DFT results

Crystal & Symmetry & Theory & Remark & Result \\
\hline
Na$_{2}$Ga$_{2}$Sb$_{2}$O$_{7}$ & P$\bar{3}$ & PBE & - & magnetic moment 0.0 Bohr magnetons per atom \\
NbB$_{4}$ & C2/m & PBE & - & magnetic moment 0.0 Bohr magnetons per atom \\
BaCu$_{2}$TiS$_{4}$ & P2 & r2SCAN+rVV10 & - & density ρ 3.90 g/cm³; decomposition energy (negative if stable) 15 meV atom⁻¹; atomisation energy per atom 4.82 eV/atom \\
Rb$_{2}$AuAlC$_{6}$ & Pmm2 & r²SCAN & - & high-frequency dielectric constant ε$_{∞}$ (r2SCAN) 3.27 \\
Co$_{6}$Fe$_{3}$Ge$_{3}$O$_{16}$ & Cm & r2SCAN+U & - & theoretical minimum direct band gap 1.27 eV \\
ordered PSe$_{0.5}$S$_{0.5}$ & Ama2 & r2SCAN+D4 & - & theoretical minimum direct band gap 2.73 eV \\
SrYb$_{2}$I$_{6}$ & P$\bar{6}$2m & r2SCAN+rVV10 & - & formation enthalpy -1.7 eV/atom \\
Er$_{2}$Ir$_{3}$PtSi$_{4}$ & P$\bar{4}$m2 & PBE & 4f moments left out & magnetic moment 0.0 Bohr magnetons per atom \\
LiMg(HF$_{2}$)$_{3}$ & R$\bar{3}$m & PBE & - & magnetic moment 0.0 Bohr magnetons per atom \\
ordered K$_{1.5}$Li$_{1.5}$P & R$\bar{3}$m & HSE06 & - & theoretical electronic band gap 1.9 eV \\
NaNbSe$_{2}$ & P6$_{3}$/mmc & HSEsol & - & theoretical minimum direct band gap 1.64 eV; density ρ 5.78 g/cm³; decomposition energy (negative if stable) 15 meV atom⁻¹ \\
Mg$_{4}$Ni$_{3}$O$_{8}$ & I4/mmm & r²SCAN & - & largest altermagnetic band splitting 0.29 eV; average altermagnetic spin splitting 0.043 eV; energy by which the lowest altermagnetic ordering is favored over its best non-AM competitor 67.0 meV per magnetic atom \\
Mn2CrI4Br3 & R-3m & r2SCAN+rVV10 & - & density ρ 4.67 g/cm³; decomposition energy (negative if stable) 206 meV atom⁻¹; atomisation energy per atom 2.82 eV/atom \\
CdNi$_{2}$O$_{4}$ & I4$_{1}$/a & r2SCAN+U & - & density ρ 6.36 g/cm³ \\
Mg$_{2}$PdPtTe$_{2}$ & P$\bar{4}$m2 & r²SCAN & - & magnetic moment 0.0 Bohr magnetons per atom \\
CaAuF$_{7}$ & P$\bar{1}$ & r²SCAN & - & formation enthalpy -2.1 eV/atom \\